PBEsol predicts that Ru2Co3Ni (P3m1) has a net spin moment of 0.84 μB per atom. LDA gives a (11-20) slab of BaIr (R-3m) (thickness t = 4.4 Å) a net spin moment of 0.00 μB per atom. LDA gives a film with its surfaces parallel to the (111) planes of Cs2MnBr6 (≈12-Å-thick layer, indices in the ordered crystal's lattice basis) a net spin moment of 0.33 μB per atom. PBEsol predicts that a (100) film of ZrTiAs (about 8 Å thick, with Sc for the outermost Ti) has a net spin moment of 0.08 μB per atom.